DFT results

Q: What does r²SCAN give for the (01-12) surface of Hf2 N3 Sr1 [P-3m1]?
A: The electron work function is 1.85 eV.

Task: estimate the r²SCAN result for the (041) surface of Au1 Ca1 H1 [Cmcm].
Answer: electron work function 3.60 eV

Q: What does r²SCAN give for the (10-11) surface of B1 Ni4 Tb1 [P6/mmm] (no spin)?
A: The electron work function is 3.75 eV.

Task: estimate the r²SCAN result for the (12-32) surface of Ti2CuAl3 [R-3m].
Answer: electron work function 4.13 eV

Q: What does r²SCAN give for the (001) surface of Ni7 Sn6 Zr6 [C222]?
A: The electron work function is 3.83 eV.

Task: estimate the r²SCAN result for the (211) surface of B1 W1 [Pnma].
Answer: electron work function 4.54 eV

Q: What does GGA-PBEsol give for the (112) surface of Ba2 Bi1 [I4/mmm]?
A: The electron work function is 2.56 eV.

Q: What does r²SCAN give for the (112) surface of Cu4 La1 P3 [P4/nmm]?
A: The electron work function is 4.21 eV.

Task: estimate the r²SCAN result for the (221) surface of Mg1 Pd2 Ti1 [Fm-3m].
Answer: electron work function 3.99 eV

Task: estimate the r²SCAN+rVV10 result for the (001) surface of InHf3S6 [C2/m].
Answer: electron work function 3.85 eV

Task: estimate the r²SCAN+rVV10 result for the (10-14) surface of KPtGa4Ge2 [R-3m].
Answer: electron work function 3.91 eV

Q: What does r²SCAN give for the (010) surface of Ca1 Ge1 Rh2 Si2 Y2 [Cmcm]?
A: The electron work function is 2.94 eV.

Q: What does r²SCAN+rVV10 give for the (10-12) surface of ThCo [P63/mmc] (no spin)?
A: The electron work function is 3.47 eV.

Q: What does r²SCAN+rVV10 give for the (21-30) surface of C1 Ge3 Nb5 [P6_3/mcm]?
A: The electron work function is 4.62 eV.

Task: estimate the r²SCAN result for the (100) surface of Ir1 Ni2 Re3 [Pmma] (no spin).
Answer: electron work function 5.33 eV

Q: What does r²SCAN give for the (010) surface of La2 Si3 [Cmcm]?
A: The electron work function is 2.34 eV.